According to GGA-PBE, an ultrathin sheet of InNbS3 (biaxial in-plane strain ε = -0.75%) (remark: doubtful) has a density of states within about 0.2 eV of the Fermi level of 0.370 states/eV per atom.